Simulation summary

- a-HfO<sub>2</sub> with a surface OH coverage of 6.7 per nm², reaction SiMe2(nOct)(NMe2) → SiMe2(nOct)* + NMe2* (SiMe2(nOct)(NMe2) = (dimethylamino)dimethyl(octyl)silane), 2.39 nm² periodic slab model: ωB97M-V//r²SCAN+rVV10 (remark: r2SCAN+rVV10 missed its lab check on barriers; includes a rearrangement of the surface; one patch of a glass that a learned potential made) activation barrier (from the adsorbed state) 1.41 eV